According to HSE06 hybrid DFT, a germanium-for-gallium substitution (site 1 of 5) in ordered In₀.₁₂₅Ga₀.₈₇₅Sb in Pmm2, no. 25 (1 of 14 replaced) has a calculated E_gap (HOMO-LUMO) of 0.000 eV.